Formula; Symmetry; System; Functional; Remark; Substitution energy [eV]
In3Ga2As2Sb3; C2; N substituting for As (next to 4 In), 1 in 6; DFT (PBEsol); -; 1.38
In2BiSbTe4; P2/m; I substituting for Te (next to 2 Bi, 3 In and 1 Sb), 1 in 16; HSE06 hybrid DFT; doubtful: it includes the strain energy of another functional's geometry; 0.40
Heusler ScCu2Al; -; Ta_Sc defect, on 1 of 8 sublattice sites; MACE-MPA-0 (machine-learned potential); -; 1.12
A15 Nb3Si; -; Pt_Si defect, on 1 of 8 sublattice sites; r²SCAN+SOC; -; -0.38